DFT results

monoclinic Ti-Co-In compound Ti2CoIn(110) slab (space group C2/m), 9.0 Å thick layer / r²SCAN / mean distance to the nearest neighbour 2.447 Å / distance between the film's outermost nuclei 7.919 Å / shortest distance between two atoms 2.193 Å
orthorhombic YbF3(010) slab, 13.5 Å thick layer / GGA-PBEsol / mean distance to the nearest neighbour 2.197 Å / distance between the film's outermost nuclei 12.61 Å / shortest distance between two atoms 2.159 Å
orthorhombic Ti2GaSi3 (titanium gallium silicide) (space group Amm2), (010) facet, 3.6 Å thick layer / r²SCAN / mean distance to the nearest neighbour 2.454 Å / distance between the film's outermost nuclei 4.788 Å / shortest distance between two atoms 2.331 Å
lithium azide (LiN3), (010) facet, 11.5 Å thick layer / HSE06 / mean distance to the nearest neighbour 1.411 Å / distance between the film's outermost nuclei 10.06 Å / shortest distance between two atoms 1.162 Å